Calculations on Sr2Pd5As2 (space group P4/mmm) with DFT (r2SCAN) yield a mass density of 7.90 g/cm³.
Calculations on Ca2Rh5InGa2 (space group P4/mbm) with DFT (r2SCAN) yield a volume-specific absorption cross-section σ_abs/V of a small sphere in H₂O (400–700 nm) of 21 μm²/μm³ and a volume-specific absorption cross-section σ_abs/V of a small sphere in H₂O (700–1350 nm) of 6.7 μm²/μm³.
Calculations on LaTiSbO6 (space group P-31c) with DFT (r2SCAN) yield an average La Bader charge of 2.32 e, an average Ti Bader charge of 2.36 e, an average Sb Bader charge of 3.07 e and an average O Bader charge of -1.29 e.
With DFT (r2SCAN), we obtain for VPd4Pt (space group P2/m) a total magnetic moment per atom of 0.0 Bohr magnetons per atom.
With r²SCAN+rVV10, we obtain for CsCrP2Se5S2 (space group C2) an unsigned quadrupole coupling constant (QCC) of Cr of 0.664 MHz, a Cr NQR frequency ν_NQR (highest line) of 0.333 MHz, an electric field gradient V_zz at P of 2.36 ×10²¹ V/m², a P-site field-gradient asymmetry parameter of 0.30, an electric field gradient V_zz at S of 18.2 ×10²¹ V/m² and a S-site field-gradient asymmetry parameter of 0.39.
With DFT (r2SCAN), we obtain for Sr2Pt3AuGa4 (space group P-4m2) a Sr 4d PDOS at E_F (states/eV/Sr atom) of 0.45, a Pt 5d PDOS at E_F (states/eV/Pt atom) of 0.28, an Au 5d PDOS at E_F (states/eV/Au atom) of 0.11, a Ga 4s PDOS at E_F (states/eV/Ga atom) of 0.073 and a Ga 4p PDOS at E_F (states/eV/Ga atom) of 0.51.
Calculations on Sr2Pt4ZnAs3 (space group P-4m2) with DFT (r2SCAN) yield a plasma energy of 4.09 eV, a √⟨v_F²⟩ of 5.52 ×10⁵ m/s, a ρ·λ of 17.1 ×10⁻¹⁶ Ω m², a min. plasma freq. of 3.32 eV, a Drude plasma energy (maximum over directions) of 4.43 eV and a figure of merit ρλ along the optimal transport axis of 14.1 ×10⁻¹⁶ Ω m².
Calculations on MgNi6Al8 (space group R-3) with DFT (r2SCAN) yield an ε_2 at 0.5 eV excluding the intraband (Drude) term of 29, an ε_2 at 0.75 eV excluding the intraband (Drude) term of 25, an ε_2 at 1 eV excluding the intraband (Drude) term of 14, an ε_2 at 1.25 eV excluding the intraband (Drude) term of 17, an ε_2 at 1.5 eV excluding the intraband (Drude) term of 13 and an ε_2 at 2 eV excluding the intraband (Drude) term of 11.
With r²SCAN+rVV10, we obtain for Cs2K3NiAs2 (space group P63/mmc) an enthalpy of formation of -0.4 eV/atom.
With hybrid DFT (HSE06), we obtain for KAgZrS3 (space group P21/m) a computed electronic band gap of 1.6 eV.
Calculations on Pt2Ag7Au2 (space group C2/m) with DFT (r2SCAN) yield an average Bader volume of Pt of 18.9 Å3, an average Bader volume of Ag of 17.0 Å3 and an average Bader volume of Au of 18.5 Å3.
Calculations on LaFeGa (space group C2/m) with DFT (r2SCAN) yield an electric field gradient V_zz at Ga of 8.34 ×10²¹ V/m², a Ga-site field-gradient asymmetry parameter of 0.59, an unsigned quadrupole coupling constant (QCC) of Ga of 34.5 MHz and a Ga NQR frequency ν_NQR (highest line) of 18.2 MHz.
With r²SCAN+U+rVV10 shifted to the HSE06 gap, we obtain for Rb3Mn2GeBr9 (space group P-3m1) an absorption threshold for vertical transitions at α = 1 μm⁻¹ of 3.55 eV, a computed blueshift of the absorption onset from the bandgap of 0.52 eV, an absorption threshold for vertical transitions at α = 10 μm⁻¹ of 3.64 eV, an α at 589 nm (direct transitions only) of 0.00 per μm and a η_max of an ideal 0.5 μm thick solar cell (direct transitions only) of 0.9 %.
Calculations on Na2PaU2S6 (space group C2/m) with r²SCAN+rVV10 yield a total magnetic moment per atom of 0.6 Bohr magnetons per atom.
Calculations on La3CoO7 (space group Cmcm) with r²SCAN+U yield a n(O 2p) per atom summed over filled states of 4.7 and a normalized first moment of the occupied O 2p projected density of states about E_F of -1.81 eV.
Calculations on CePu3P4 (space group Cmmm) with DFT (r2SCAN) yield a computed electronic band gap of 0.0 eV.